With GGA-PBEsol, we obtain for Pt3Se6S2 (P1) a formation energy of -0.23 eV/atom.